First-principles data

## MFM capacitor at V = 0 (film: Pca21 Hf0.5Zr0.5O2 (001), both electrodes: Mo (110)), 8 cation planes thick, ordered alloy, bcc Mo strained to fit the film, abrupt single-domain model, polarization counted from cubic fluorite, with Ta in place of all the outermost cations and 1/2 O added for each outermost cation at its top interface, polarized away from the top interface, planes counted from the interface that the polarization points away from
r2SCAN+rVV10 results
remark: not checked against measurements
N(EF) in cation plane 7: 0.0063 per eV per cation
N(EF) in cation plane 8: 0.14 per eV per cation

## MFM capacitor of tetragonal (P4mm) BaTiO3 (001) with its TiN(001) top and bottom electrodes shorted, 16 cation planes thick, ending in TiO2 below and BaO above, rock-salt TiN strained to fit the film, abrupt single-domain model, polarized away from the top interface, planes counted from the interface that the polarization points away from
r2SCAN+rVV10 results
remark: not checked against measurements; the electrode is strained by up to 6.1%
N(EF) in cation plane 7: 0.0046 per eV per cation
N(EF) in cation plane 8: 0.33 per eV per cation
N(EF) in cation plane 9: 0.0046 per eV per cation
N(EF) in cation plane 10: 0.40 per eV per cation
N(EF) in cation plane 11: 0.0062 per eV per cation
N(EF) in cation plane 12: 0.55 per eV per cation

## tetragonal-phase (P4mm) PbZr0.5Ti0.5O3(001) with MoO2-terminated SrMoO3(001) top and bottom contacts shorted together, 17 cation planes thick, ending in PbO, ordered alloy, cubic perovskite SrMoO3 strained to fit the film, abrupt single-domain model, planes counted from the interface that the polarization points away from
r2SCAN+rVV10 results
remark: not checked against measurements
N(EF) in cation plane 7: 4e-06 per eV per cation
N(EF) in cation plane 8: 1.9e-05 per eV per cation
N(EF) in cation plane 9: 8.2e-05 per eV per cation
N(EF) in cation plane 10: 0.0015 per eV per cation
N(EF) in cation plane 11: 0.0021 per eV per cation
N(EF) in cation plane 12: 0.067 per eV per cation

## a shorted capacitor of tetragonal (P4mm) BaTiO3 (001) between Co-ended CoAl(001) electrodes, 16 cation planes thick, ending in TiO2 below and BaO above, CsCl-type CoAl strained to fit the film, abrupt single-domain model, polarized away from the top interface, planes counted from the interface that the polarization points away from
r2SCAN+rVV10 results
remark: not checked against measurements
N(EF) in cation plane 7: 2.4e-06 per eV per cation
N(EF) in cation plane 8: 0.00013 per eV per cation
N(EF) in cation plane 9: 7.3e-06 per eV per cation
N(EF) in cation plane 10: 0.00095 per eV per cation
N(EF) in cation plane 11: 5.6e-05 per eV per cation
N(EF) in cation plane 12: 0.0074 per eV per cation

## ferroelectric Pca2_1 HfO2(001) film sandwiched between N-terminated NbN(111) electrodes under short-circuit conditions, 8 cation layers thick, rock-salt NbN strained to match the film, abrupt interfaces, single domain, polarization referenced to cubic fluorite, layers numbered from the interface the polarization points away from
r2SCAN+rVV10 results
remark: not checked against measurements; an electrode reconstructed
N(EF) in cation plane 7: 0.00070 per eV per cation
N(EF) in cation plane 8: 0.014 per eV per cation

## shorted parallel-plate capacitor made of (0001)-oriented WZ Al0.67Sc0.33N and (111)-oriented, silicon-terminated CoSi2 electrodes, 8 cation planes thick, ordered alloy with zigzag chains of the rarer cation, fluorite-type CoSi2 strained to fit the film, abrupt single-domain model, polarized from bottom to top, with one N moved from the film's outermost layer into the electrode at the top interface, one per 83 Å², neutral cell, planes counted from the interface that the polarization points away from
r2SCAN+rVV10 results
remark: not checked against measurements; an electrode reconstructed
N(EF) in cation plane 7: 0.0089 per eV per cation
N(EF) in cation plane 8: 0.058 per eV per cation

## (001)-oriented polar orthorhombic ZrO2 film (space group Pca2_1) between two short-circuited NiAl(110) electrodes, 8-cation-layer film, NiAl (CsCl structure) strained to the film lattice, abrupt monodomain model, polarization referenced to the cubic fluorite phase and pointing from the first layer to the last
r2SCAN+rVV10 results
remark: not checked against measurements; the electrode is strained by up to 7.8%; an electrode reconstructed
N(EF) in cation plane 7: 0.0092 per eV per cation
N(EF) in cation plane 8: 0.17 per eV per cation

## shorted parallel-plate capacitor made of (0001)-oriented WZ Al0.67Sc0.33N and (111)-oriented, titanium-terminated TiN electrodes, 8 cation planes thick, ordered alloy with zigzag chains of the rarer cation, at +2% biaxial strain, rock-salt TiN strained to fit the film, abrupt single-domain model, planes counted from the interface that the polarization points away from
r2SCAN+rVV10 results
remark: not checked against measurements
N(EF) in cation plane 7: 0.0069 per eV per cation
N(EF) in cation plane 8: 0.022 per eV per cation

## ferroelectric Pca2_1 Hf0.5Zr0.5O2(001) film sandwiched between Ti-terminated TiN(111) electrodes under short-circuit conditions, 8 cation planes thick, ordered alloy, rock-salt TiN strained to fit the film, abrupt single-domain model, polarization counted from cubic fluorite, with 1/2 F added for each outermost cation at its top interface, polarized away from the top interface, planes counted from the interface that the polarization points away from
r2SCAN+rVV10 results
remark: not checked against measurements
N(EF) in cation plane 7: 0.075 per eV per cation
N(EF) in cation plane 8: 0.33 per eV per cation

## tetragonal-phase (P4mm) BaTiO3(001) with SrO-terminated SrRuO3(001) top and bottom contacts shorted together, 17 cation planes thick, ending in TiO2, cubic perovskite SrRuO3 strained to fit the film, abrupt single-domain model, with Hf in place of all the outermost cations at its top interface, polarized away from the top interface, planes counted from the interface that the polarization points away from
r2SCAN+rVV10 results
remark: not checked against measurements
N(EF) in cation plane 7: 1.9e-06 per eV per cation
N(EF) in cation plane 8: 3.4e-08 per eV per cation
N(EF) in cation plane 9: 1.9e-06 per eV per cation
N(EF) in cation plane 10: 1.2e-07 per eV per cation
N(EF) in cation plane 11: 2.1e-05 per eV per cation
N(EF) in cation plane 12: 1.8e-06 per eV per cation

## MFM capacitor at 0 V (ferroelectric: tetragonal P4mm BaTiO3 (001), both electrodes: Pt (001)), 21 cation planes thick, ending in BaO, fcc Pt strained to fit the film, abrupt single-domain model, planes counted from the interface that the polarization points away from
r2SCAN+rVV10 results
remark: not checked against measurements
N(EF) in cation plane 7: 8.1e-07 per eV per cation
N(EF) in cation plane 8: 8.5e-06 per eV per cation
N(EF) in cation plane 9: 5.5e-08 per eV per cation
N(EF) in cation plane 10: 6.3e-07 per eV per cation
N(EF) in cation plane 11: 4.2e-09 per eV per cation
N(EF) in cation plane 12: 2e-07 per eV per cation

## slab of Pca2_1 Hf0.5Zr0.5O2(001) in contact on both sides with the Si face of short-circuited MoSi2(001) electrodes, 8 cation planes thick, ordered alloy, tetragonal MoSi2 strained to fit the film, abrupt single-domain model, polarization counted from cubic fluorite, planes counted from the interface that the polarization points away from
r2SCAN+rVV10 results
remark: not checked against measurements
N(EF) in cation plane 7: 0.0087 per eV per cation
N(EF) in cation plane 8: 0.11 per eV per cation